Simulation summary

We ran r2SCAN meta-GGA on As substituting for Se in rock-salt SnSe (Fm-3m) (1 in 16) (remark: doubtful) and found that its substitution energy is 0.9 eV.
We ran MACE-MPA-0 (machine-learned potential) on a barium-for-strontium substitution (Ba_{Sr}) (next to 8 Ag and 4 Zn) in Sr₂Ag₃Zn (Fmmm, #69) (1 in 12) and found that its substitution energy is 0.1 eV.
We ran revTPSS on Hf substituting for Y in YInSe2 (R-3m) (1 in 7) (remark: doubtful: it includes the strain energy of another functional's geometry) and found that its substitution energy is 2.4 eV.
When Ga substituting for Al (site 2 of 2) in La9Al3N2 (P-3m1) (1 in 6) is calculated with OFR2 (remark: doubtful: it includes the strain energy of another functional's geometry), the substitution energy is -0.3 eV.
We ran r2SCAN meta-GGA on a phosphorus-for-germanium substitution (P_{Ge}) in SrMgGe (Pnma, #62) (1 in 8) and found that its substitution energy is -0.5 eV.
We ran r2SCAN+D3(BJ) on a chlorine-for-sulfur substitution (Cl_{S}) (next to 3 Mo) in TaMoS₄ (P6̄m2, #187) (1 in 16) and found that its substitution energy is 0.6 eV.
When I substituting for At (site 1 of 4) in CdAt3 (C2) (1 in 24) is calculated with PET-MAD-S 1.6+D3(BJ) (machine-learned potential) (remark: doubtful: it relaxed to a cell whose proportions differ from the given one's by over 8%), the substitution energy is -0.3 eV.
When a chlorine-for-nitrogen substitution (Cl_{N}) (next to 3 Hf and 3 Zr) in Hf₃Zr₄TiN₈ (R3̄m, #166) (1 in 16) is calculated with r2SCAN meta-GGA (remark: doubtful), the substitution energy is 5.0 eV.
We ran HSE06 hybrid DFT on a lead-for-gallium substitution (Pb_{Ga}) (next to 2 Ga, 3 Hf and 4 Zr) in HfZrGa₂ (Cc, #9) (1 in 16) (remark: doubtful: it includes the strain energy of another functional's geometry) and found that its substitution energy is 1.3 eV.
We ran rMS-RPBEl on a mercury-for-gold substitution (Hg_{Au}) in PdAuAgCu (P4mm, #99) (1 in 8) (remark: doubtful: it includes the strain energy of another functional's geometry) and found that its substitution energy is 0.2 eV.
We ran r2SCAN+rVV10 on a phosphorus-for-sulfur substitution (P_{S}) (next to 1 Be and 3 Zn) in BeCdZn₂S₄ (R3m, #160) (1 in 16) (remark: doubtful: it includes the strain energy of another functional's geometry) and found that its substitution energy is 2.8 eV.
We ran r2SCAN+rVV10 on a tellurium-for-selenium substitution (Te_{Se}) in plumboselite (Pb₃SeO₅) (Cmc2₁, #36) (1 in 4) and found that its substitution energy is -0.3 eV.
When Cu substituting for Ni in MnFe2Ni (P4mm) (1 in 9) is calculated with DFT (PBEsol) (remark: doubtful), the substitution energy is 0.5 eV.
We ran r2SCAN+rVV10 on a palladium-for-ruthenium substitution (Pd_{Ru}) in V₅RuGe₂ (P4̄m2, #115) (1 in 4) and found that its substitution energy is 1.1 eV.
We ran HSE06 hybrid DFT on an arsenic-for-antimony substitution (As_{Sb}) (site 4 of 6) in In₅AlSb₆ (P3m1, #156) (1 in 18) (remark: doubtful: it includes the strain energy of another functional's geometry) and found that its substitution energy is -0.1 eV.
When a bismuth-for-antimony substitution (Bi_{Sb}) (site 1 of 2) in Al₅As₃Sb₂ (Cm, #8) (1 in 6) is calculated with revTPSS (remark: doubtful: it includes the strain energy of another functional's geometry), the substitution energy is 0.6 eV.
When a nitrogen-for-carbon substitution (N_{C}) in YAlCO (P6₃mc, #186) (1 in 8) is calculated with DFT (PBEsol), the substitution energy is -1.5 eV.
When an indium-for-cadmium substitution (In_{Cd}) in BaCdOSe (P6₃mc, #186) (1 in 8) is calculated with AM05 (remark: doubtful: it includes the strain energy of another functional's geometry), the substitution energy is 0.7 eV.
We ran HSE06 hybrid DFT on a hafnium-for-scandium substitution (Hf_{Sc}) in Sc₃Ir₂Ga₃ (P31m, #157) (1 in 9) and found that its substitution energy is 0.0 eV.
When a strontium-for-potassium substitution (Sr_{K}) in KLa₂TaO₆ (R3, #146) (1 in 4) is calculated with r2SCAN meta-GGA (remark: doubtful: the cells may differ in a second way, such as a distortion that only some of them made, so their differences needn't come from the stated change), the substitution energy is -1.2 eV.
We ran BLYP on a titanium-for-niobium substitution (Ti_{Nb}) (site 1 of 2) in Nb₃Ni₅Sb₅ (C2, #5) (1 in 6) (remark: doubtful: it includes the strain energy of another functional's geometry) and found that its substitution energy is -0.4 eV.
When an arsenic-for-tellurium substitution (As_{Te}) (next to 1 Cd and 3 Hg) in Cd₃Hg₂SeTe₄ (R3m, #160) (1 in 16) is calculated with DFT (PBEsol) (remark: doubtful: it includes the strain energy of another functional's geometry), the substitution energy is 0.9 eV.
When S substituting for B in Mn5B2Ge (Fmmm) (1 in 8) is calculated with r2SCAN+rVV10, the substitution energy is 0.8 eV.
We ran PET-OMat-S+D3(BJ) (machine-learned potential) on a silicon-for-gallium substitution (Si_{Ga}) (site 3 of 4) in Ga₄SeS₃ (P6̄m2, #187) (1 in 32) and found that its substitution energy is 1.0 eV.